Calculated properties

With DFT (r2SCAN), we obtain for Ti2VSn in P4/mmm, tetragonal (constrained to the Ti2TaSn lattice) a basal-plane resistivity scaling figure of merit (ρ0λ) of 15.33 10⁻¹⁶ Ω m² and a ρ0λ along c of 11.12 10⁻¹⁶ Ω m².